Simulation summary

1. InGaZnO$_4$ (amorphous, low density, 5.24 g/cm³), O atom (neighbours Ga at 1.89 Å (which has 4 O), In at 2.12 Å (3 O), In at 2.15 Å (5 O); 3.39 Å from the defect) at an O vacancy (charge 0; the missing O was bonded to 2 In and 2 Zn; nearest metals In at 1.5 Å, Zn at 2.3 Å, In at 2.3 Å, Zn at 3.3 Å and Ga at 3.4 Å): r²SCAN (remark: such values missed their lab check; a learned potential made the glass) NQCC C_Q for ¹⁷O 2.65 MHz, η (EFG) 0.36